r²SCAN predicts that Cd4Zn4Se7Te (space group Pmm2) (+4.5% shear strain between [001] and [100]) has an electron effective mass m* of 0.11 mₑ.
HSE06+D3(BJ) predicts that C₁₇H₁₅AsO₄ (space group P1) (remark: doubtful) has an electron effective mass m* of 2.80 mₑ.
r²SCAN predicts that CaCu2Se2 (space group P-3m1) (on the lattice of CaCu2S2) has an electron effective mass m* of 0.19 mₑ.
r²SCAN gives Sn₃PtS₇Te (space group R3m) (+1% uniaxial strain along [0001]) (remark: doubtful) an electron effective mass m* of 0.55 mₑ.
r²SCAN predicts that ordered ZnSe₀.₈Te₀.₂ (space group P3m1) has an electron effective mass m* of 0.13 mₑ.
HSE06 gives Y₄Hf₃Zr₃O₁₈ (space group Cm) (at 7.5 GPa) (remark: doubtful) an electron effective mass m* of 0.88 mₑ.
PBEsol gives ordered Na₀.₈Cs₀.₂H (space group R3̄m) an electron effective mass m* of 0.53 mₑ.
HSE06 predicts that TlGaF6 (space group R-3) has an electron effective mass m* of 0.54 mₑ.
PBEsol+D3(BJ) gives RbCuF6 (space group R-3) (remark: doubtful) an electron effective mass m* of 5.46 mₑ.
HSE06 gives LiNbO₂ (space group P6₃/mmc) (-3% uniaxial strain along [1-100]) an electron effective mass m* of 1.31 mₑ.
r²SCAN gives AgAuSrO2 (space group C2/c) an electron effective mass m* of 0.88 mₑ.
PBEsol+D3(BJ) gives C₁₂H₆Se₆ (space group C2/c) an electron effective mass m* of 2.38 mₑ.
rSCAN predicts that LiH₃NBr (space group P2₁) has an electron effective mass m* of 0.43 mₑ.
HSE06+D3 gives C8H10N2O6 (space group P1) (at 1.5 GPa) an electron effective mass m* of 3.73 mₑ.
vdW-DF2 predicts that SiC₂N₄ (space group Pn3̄m) (+3% biaxial strain in the (001) plane, other dimensions held) has an electron effective mass m* of 0.88 mₑ.
HSE06 predicts that double perovskite Ba2ScNbO6 (space group Fm-3m) has an electron effective mass m* of 0.61 mₑ.